First-principles data

At the HSE06-D3(BJ)//r²SCAN+rVV10 level, the reaction O-BBr2* + H2O → O-BBr(OH)* + HBr (co-reactant's ligand exchange; following O-H* + BBr3 → O-BBr2* + HBr; the grafted B is bonded to one O of the surface) on hydroxylated α-cristobalite SiO2(101) (single silanols, 4.9 OH/nm²) (slab area 1.63 nm² per cell) shows a theoretical gap of the thin slab with its surface states (before the step) of 6.63 eV, a highest occupied level of the slab (before the step, relative to vacuum) of -8.15 eV, a lowest unoccupied level of the slab (before the step, relative to vacuum) of -1.53 eV, a theoretical gap of the thin slab with its surface states (at the transition state) of 5.93 eV, a theoretical gap of the thin slab with its surface states (after the step, with any gaseous product gone) of 7.12 eV and a highest occupied level of the slab (after the step, with any gaseous product gone, relative to vacuum) of -8.41 eV.